Te₄Zr₅ (I4/m, #87), (001)-oriented surface, 5.7-Å-thick slab
functional: r2SCAN+SOC
density of electronic states g(E) within roughly 0.2 eV on either side of the Fermi level: 0.854 states/eV per atom

Cu₃Si (P6₃/mmc, #194), (0001)-oriented surface, 6.1-Å-thick slab
functional: HSE06
remark: doubtful
density of electronic states g(E) within roughly 0.2 eV on either side of the Fermi level: 0.270 states/eV per atom

Ni2AuSn2Sb2 (R-3m), (0001) surface, 8.8 Å film
functional: PBEsol
density of electronic states g(E) within roughly 0.2 eV on either side of the Fermi level: 0.644 states/eV per atom

CuLaNiSi₂ (P4/nmm, #129), (100)-oriented surface, 8.2-Å-thick slab
functional: HSE06
density of electronic states g(E) within roughly 0.2 eV on either side of the Fermi level: 0.445 states/eV per atom

La3Ni (Pnma), (100) surface, 10.5 Å film
functional: r2SCAN
density of electronic states g(E) within roughly 0.2 eV on either side of the Fermi level: 1.255 states/eV per atom

CaY8 (I4/mmm), (110) surface, 22.6 Å film
functional: r2SCAN
density of electronic states g(E) within roughly 0.2 eV on either side of the Fermi level: 1.963 states/eV per atom

Ag2CuAl4 (Imm2), (010) surface, 9.6 Å film
functional: r2SCAN+D3(BJ)-ATM
remark: doubtful: the cell's symmetry or starting geometry may have kept it from a lower structure
density of electronic states g(E) within roughly 0.2 eV on either side of the Fermi level: 0.381 states/eV per atom

InLaY₂ (I-4m2, #119)
functional: HSE06
density of electronic states g(E) within roughly 0.2 eV on either side of the Fermi level: 0.963 states/eV per atom
mean Fermi speed: 2.841 10⁵ m/s

FePt₄ (I4/m, #87), (110)-oriented surface, 8.7-Å-thick slab
functional: HSE06
density of electronic states g(E) within roughly 0.2 eV on either side of the Fermi level: 0.433 states/eV per atom
near-E_F spin polarization: -47.12 %
maximum spin magnetic moment on a single atom: 3.787 μB

BPdPt₂ (Cmcm, #63)
functional: r2SCAN+rVV10
density of electronic states g(E) within roughly 0.2 eV on either side of the Fermi level: 0.447 states/eV per atom

Al₂Cu₅ (R-3m, #166)
functional: PBEsol
density of electronic states g(E) within roughly 0.2 eV on either side of the Fermi level: 0.282 states/eV per atom
shear modulus (VRH average): 54.45 GPa
isotropic Young's modulus in the Voigt–Reuss–Hill (VRH) scheme: 144.4 GPa
C11: 211.2 GPa
C12: 100.1 GPa
C13: 89.47 GPa

LaAu2ZnAl, (100) film, about 8 Å thick
functional: PBEsol
density of electronic states g(E) within roughly 0.2 eV on either side of the Fermi level: 0.708 states/eV per atom

CTa₂Zr (Cmmm, #65), (100)-oriented surface, 9.6-Å-thick slab
functional: LDA
density of electronic states g(E) within roughly 0.2 eV on either side of the Fermi level: 0.780 states/eV per atom

HfN₄Nb₂Zr (P3m1, #156), (11-20)-oriented surface, 7.6-Å-thick slab
functional: r2SCAN+D3(BJ)-ATM
density of electronic states g(E) within roughly 0.2 eV on either side of the Fermi level: 0.520 states/eV per atom

CaGeIr₂Si (I4mm, #107)
functional: r2SCAN
density of electronic states g(E) within roughly 0.2 eV on either side of the Fermi level: 0.254 states/eV per atom

TaNb9 (P4/mmm), (110) surface, 9.2 Å film
functional: PBEsol
density of electronic states g(E) within roughly 0.2 eV on either side of the Fermi level: 1.282 states/eV per atom

CoMoNb₂ (Fm-3m, #225), (110)-oriented surface, 8.8-Å-thick slab
functional: HSE06
density of electronic states g(E) within roughly 0.2 eV on either side of the Fermi level: 0.533 states/eV per atom
near-E_F spin polarization: 26.00 %
maximum spin magnetic moment on a single atom: 1.891 μB

Rh₅TiZn₂ (I4/mmm, #139)
functional: PBEsol
density of electronic states g(E) within roughly 0.2 eV on either side of the Fermi level: 0.559 states/eV per atom
shear modulus (VRH average): 107.2 GPa
isotropic Young's modulus in the Voigt–Reuss–Hill (VRH) scheme: 277.6 GPa
C11: 349.2 GPa
C12: 148.9 GPa
C13: 188.3 GPa

Au₂CuSn₄ (C2/m, #12), (110)-oriented surface, 7.7-Å-thick slab
functional: PBEsol
remark: doubtful
density of electronic states g(E) within roughly 0.2 eV on either side of the Fermi level: 0.424 states/eV per atom

Ca₂Cu₉Sr (C2/m, #12), (100)-oriented surface, 4.2-Å-thick slab
functional: r2SCAN
remark: doubtful: the k-mesh, or the interpolation on it, may be too coarse
density of electronic states g(E) within roughly 0.2 eV on either side of the Fermi level: 0.331 states/eV per atom

Co₃Ga₂V (P4/mmm, #123), (110)-oriented surface, 11.4-Å-thick slab
functional: HSE06
density of electronic states g(E) within roughly 0.2 eV on either side of the Fermi level: 0.376 states/eV per atom

Mo₄TaW₂ (I4mm, #107), (110)-oriented surface, 4.5-Å-thick slab
functional: r2SCAN
density of electronic states g(E) within roughly 0.2 eV on either side of the Fermi level: 1.121 states/eV per atom

Be₂Zr (P6/mmm, #191), (10-11)-oriented surface, 9.2-Å-thick slab
functional: mTASK
density of electronic states g(E) within roughly 0.2 eV on either side of the Fermi level: 0.433 states/eV per atom

Au₂La, (110) thin film, approximately 8 Å thick, with Pt on the outermost Au sites
functional: PBEsol
density of electronic states g(E) within roughly 0.2 eV on either side of the Fermi level: 0.555 states/eV per atom

Ga₂InNi₂, (10-10) thin film, with a thickness of about 11 Å, orientation given in the ordered crystal's own axes
functional: LDA
density of electronic states g(E) within roughly 0.2 eV on either side of the Fermi level: 0.462 states/eV per atom

Ge₂LaNi₂Zr (P-3m1, #164), (11-20)-oriented surface, 6.3-Å-thick slab
functional: HISS
density of electronic states g(E) within roughly 0.2 eV on either side of the Fermi level: 0.532 states/eV per atom

HfIr₂Sc (P4/mmm, #123), (110)-oriented surface, 4.4-Å-thick slab
functional: HSE06
remark: doubtful
density of electronic states g(E) within roughly 0.2 eV on either side of the Fermi level: 0.520 states/eV per atom

MoNb₂Ti₄, (001) thin film, ~12 Å slab cut parallel to {11-20} of the hexagonal parent structure, with Cr occupying the outermost Nb sites
functional: r2SCAN
density of electronic states g(E) within roughly 0.2 eV on either side of the Fermi level: 1.341 states/eV per atom

CuIrPdTi (F-43m, #216), (110)-oriented surface, 4.3-Å-thick slab
functional: rev-vdW-DF2
density of electronic states g(E) within roughly 0.2 eV on either side of the Fermi level: 0.618 states/eV per atom

CoHfSi (I4/mmm, #139)
functional: r2SCAN
density of electronic states g(E) within roughly 0.2 eV on either side of the Fermi level: 0.551 states/eV per atom

AlSc₂Zn₂ (P4/mbm, #127), (100)-oriented surface, 10.1-Å-thick slab
functional: PBEsol
remark: doubtful
density of electronic states g(E) within roughly 0.2 eV on either side of the Fermi level: 0.854 states/eV per atom

AgIn₅Mg₄ (P4/mmm, #123)
functional: HSE06
density of electronic states g(E) within roughly 0.2 eV on either side of the Fermi level: 0.300 states/eV per atom